First-principles data

[GGA-PBEsol] monoclinic Al₂B₂As₃Sb in Cm: shortest distance between two atoms = 2.088 Å
[HSE] rhombohedral ZrSiC₂ in R3m, neutral v_Si, periodic cell with 28 atoms (remark: doubtful): calculated widest gap near the Fermi level = 0.500 eV
[EAM (force field)] rhombohedral Al₅Ni₂ in R3̄m, (112̄0)-oriented surface, thickness t = 7.0 Å: surface energy = 1.35 J/m²
[GGA-PBEsol] BaSrTa2O6 in P4/mmm, neutral O vacancy (site 3 of 3), 30-atom cell, from the pure elements: defect formation energy = 6.42 eV
[r²SCAN] Sc2Ga2SiO8 in C2/m (remark: doubtful: it includes the strain energy of another functional's geometry): energy of formation = -2.78 eV per atom
[TPSS] tetragonal NiCoBa₂O₅ in P4/mmm: density of states within about 0.4 eV of the Fermi level = 0.667 states/eV per atom, spin polarisation near the Fermi level = -77.26 %, largest spin moment on one atom = 2.469 μB
[GGA-PBEsol] w-boron nitride in P6₃mc, (101̄0)-oriented surface, thickness t = 6.6 Å: mean distance to the nearest neighbour = 1.418 Å, distance between the film's outermost nuclei = 7.702 Å, shortest distance between two atoms = 1.418 Å
[GGA-PBE] monoclinic CdMg₅O₆ in C2/m: calculated widest gap near the Fermi level = 2.963 eV, calculated gap between filled and empty levels = 2.963 eV